First-principles data

Calculations on an O atom (bonded to 1 In, 1 Ga and 2 Zn; 3.78 Å from the defect) at an O vacancy holding two H (charge +2; as one H on metal and a hydroxyl; the missing O was bonded to 2 In and 1 Zn; nearest metals In at 2.1 Å, In at 2.1 Å, Zn at 2.6 Å, Zn at 3.6 Å and Zn at 3.6 Å) in low-density a-InGaZnO₄ model with ρ = 5.53 g·cm⁻³ with LAK on r2SCAN geometries (remark: such values missed their lab check; a learned potential made the glass) yield a quadrupole coupling C_Q of ¹⁷O of 3.16 MHz.